formula	space group	method	formation energy per atom [eV per atom]
Hf6In2S	Fm-3m	r2SCAN meta-GGA	-0.49
Hf2Ni3	I4/mmm, #139	r2SCAN meta-GGA	-0.42
BrClS2Ta	P-1, #2	r2SCAN+rVV10	-1.09
Cl2K5NbO4	Amm2, #38	r2SCAN meta-GGA	-2.29